Simulation summary

At the GLLB-SC level, Ga4Si2SeS (space group I-4, #82) (remark: doubtful) shows a directional harmonic mean hole mass ⟨1/m_h*⟩⁻¹ of 0.256 m_0.
According to r2SCAN+D3(BJ), a two-dimensional crystal of ScSbSeTe2 (space group C2/m, #12) (layer number N = 1) has a directional harmonic mean hole mass ⟨1/m_h*⟩⁻¹ of 0.460 m_0.
According to r2SCAN, NaMg2AlSe2S2 (space group Fmm2) (remark: doubtful) has a directional harmonic mean hole mass ⟨1/m_h*⟩⁻¹ of 1.884 m_0.
According to PBEsol, Mg4CdBeS3Te3 (space group Cm, #8) has a directional harmonic mean hole mass ⟨1/m_h*⟩⁻¹ of 0.658 m_0, a median of the energy distribution of optical transitions of 5.283 eV and an energy of mixing ΔE_mix (reference states: Cd5BeS3Te3 and Mg5BeS3Te3, both in space group Cm) of 12.00 meV/atom.
According to BEEF-vdW, CaZrAsPO8 (space group Cm) (remark: doubtful) has a directional harmonic mean hole mass ⟨1/m_h*⟩⁻¹ of 3.359 m_0.
According to r2SCAN, Lu5Sc3C6 (space group P1, #1) has a directional harmonic mean hole mass ⟨1/m_h*⟩⁻¹ of 0.205 m_0, a G_H of 50.74 GPa, a Young's modulus E in the Hill approximation of 131.1 GPa, an energy of mixing ΔE_mix (reference states: Sc4C3 and Lu4C3, both in space group I-43d) of 10.99 meV/atom, a Poisson's ratio ν_H in the Hill approximation of 0.292 and a longitudinal sound velocity v_l (polycrystalline) of 4.465 km/s.
According to rVV10, AsSCl (space group P3m1, #156) has a directional harmonic mean hole mass ⟨1/m_h*⟩⁻¹ of 0.961 m_0, a G_H of 16.50 GPa, a Young's modulus E in the Hill approximation of 42.36 GPa, a C11 of 84.75 GPa, a C12 of 31.80 GPa and a C13 of 14.37 GPa.
At the PBEsol level, Cs2SnZn2Te4 (space group C2/m, #12) shows a directional harmonic mean hole mass ⟨1/m_h*⟩⁻¹ of 0.731 m_0, a G_H of 13.63 GPa, a Young's modulus E in the Hill approximation of 34.15 GPa, a Poisson's ratio ν_H in the Hill approximation of 0.252 and a longitudinal sound velocity v_l (polycrystalline) of 2.745 km/s.
At the r2SCAN+rVV10 level, Pb2Sn2Te3Se (space group Cm, #8) shows a directional harmonic mean hole mass ⟨1/m_h*⟩⁻¹ of 0.210 m_0.
At the r2SCAN level, LiScAuAl (space group F-43m, #216) shows a directional harmonic mean hole mass ⟨1/m_h*⟩⁻¹ of 0.389 m_0.
At the r2SCAN level, Lu8O8H3F5 (space group R3m, #160) shows a directional harmonic mean hole mass ⟨1/m_h*⟩⁻¹ of 1.707 m_0 and an energy of mixing ΔE_mix (reference states: LuOF and LuOH, both in space group R-3m) of 10.75 meV/atom.
According to HSE06, Ag3AsS4 (space group I-42m) (remark: doubtful) has a directional harmonic mean hole mass ⟨1/m_h*⟩⁻¹ of 0.913 m_0.
According to PBEsol, Ba2Sr2Bi2S (space group I4/mmm, #139) has a directional harmonic mean hole mass ⟨1/m_h*⟩⁻¹ of 0.395 m_0.
According to r2SCAN, Na9Ta2VTe12 (space group P3m1) has a directional harmonic mean hole mass ⟨1/m_h*⟩⁻¹ of 0.452 m_0.
According to r2SCAN, Mg4Mo3WN8 (space group Imm2, #44) has a directional harmonic mean hole mass ⟨1/m_h*⟩⁻¹ of 0.410 m_0 and an energy of mixing ΔE_mix (reference states: MgMoN2 and MgWN2, both in space group P63/mmc) of -1.772 meV/atom.
At the PBEsol level, K2AuIBr4 (space group C2/m, #12) (remark: doubtful) shows a directional harmonic mean hole mass ⟨1/m_h*⟩⁻¹ of 0.130 m_0.
At the BLYP+D3(BJ) level, Rb2MgCdF6 (space group Fm-3m) (remark: doubtful) shows a directional harmonic mean hole mass ⟨1/m_h*⟩⁻¹ of 2.628 m_0.
At the r2SCAN level, Pb4SnSTe4 (space group Cm, #8) (remark: doubtful) shows a directional harmonic mean hole mass ⟨1/m_h*⟩⁻¹ of 0.096 m_0.
According to r2SCAN+D3(BJ), a two-dimensional crystal of HfZr2S3Se3 (space group R3, #146) (layer count 2) has a directional harmonic mean hole mass ⟨1/m_h*⟩⁻¹ of 0.235 m_0.
At the HISS+SOC level, RbK2SnSb3 (space group Cm, #8) (remark: doubtful: the gap is so narrow that the bands may be inverted) shows a directional harmonic mean hole mass ⟨1/m_h*⟩⁻¹ of 0.262 m_0.
At the r2SCAN level, Tl4InBr5 (space group I4/m, #87) shows a directional harmonic mean hole mass ⟨1/m_h*⟩⁻¹ of 0.510 m_0.
At the v2-sregTM level, CdAt2 (space group C2/m, #12) (remark: doubtful) shows a directional harmonic mean hole mass ⟨1/m_h*⟩⁻¹ of 0.657 m_0.
At the PBEsol level, W3SeO12 (space group R-3, #148) shows a directional harmonic mean hole mass ⟨1/m_h*⟩⁻¹ of 3.784 m_0 and an energy of mixing ΔE_mix (reference states: WO3 and SeO3, both in space group R-3c) of 6.469 meV/atom.
At the r2SCAN level, SrPb2Te2Se (space group C2/m, #12) shows a directional harmonic mean hole mass ⟨1/m_h*⟩⁻¹ of 0.331 m_0 and an energy of mixing ΔE_mix (reference states: SrPb2Te3 and SrPb2Se3, both in space group P-3m1) of 7.033 meV/atom.